DFT results

Compound	Space group	Case	Theory	Result
Ni13Cu3	Amm2	Co substituting for Ni (site 2 of 7), 1 in 26	BEEF-vdW	density of states within about 0.4 eV of the Fermi energy 1.353 states/eV per atom; spin polarization ratio near the Fermi energy -60.58 %; M_tot per cell 15.06 Bohr magnetons; largest local magnetic moment (spin contribution) 1.756 Bohr magnetons
K3NbSe2Te2	Fmm2	neutral v_Nb center, calculated in a cell of 32 atoms	r2SCAN+D3(BJ)	M_tot per cell 1 Bohr magnetons; largest local magnetic moment (spin contribution) 0.236 Bohr magnetons
Mg2ZnHgSSe3	Pm	-	GGA-PBEsol	polycrystalline P-wave velocity 3.993 km s⁻¹; polycrystalline shear wave velocity 1.881 km s⁻¹; Debye temperature from elastic wave velocities 215.7 K
V4FeGe3	I4/mcm	-	r2SCAN+rVV10	cell volume per atom 13.3 Å³ per atom
monoclinic Ga2Se3	-	Ir_Ga center (site 1 of 2), 1 of 12 replaced	HSE	substitution energy 3.11 eV
NaLi2AcP2	P-3m1	neutral H_i center, calculated in a cell of 54 atoms	r²SCAN	maximum atomic displacement in the host lattice 0.193 Å
NiP2	Pnnm	Pt substituting for Ni, 1 in 8	HSE	substitution energy -0.83 eV
SmOF	Pnma	(001) surface, 3.4 Å film	GGA-PBEsol	electron affinity (EA) 5.01 eV
MgLa2Pd2	P4/mbm	neutral O_i center, calculated in a cell of 30 atoms	SCAN+rVV10	density of states within about 0.4 eV of the Fermi energy 0.639 states/eV per atom
NbRuFePt	Pmmm	neutral Ru_Nb center, calculated in a cell of 32 atoms	r²SCAN	mean outward relaxation of the nearest neighbours around the defect -0.035 Å; maximum atomic displacement in the host lattice 0.084 Å
Ti2WNi	Fm-3m	neutral Ti_Ni center, calculated in a cell of 32 atoms	r²SCAN	density of states within about 0.4 eV of the Fermi energy 0.695 states/eV per atom
Ta2GaC MAX phase	P63/mmc	As_Ga center, 1 of 8 replaced	r²SCAN	a-axis length 3.134 Å; c 13.32 Å; avg. dopant–NN distance (12 neighbors) 2.941 Å; change in average atomic volume -0.021 %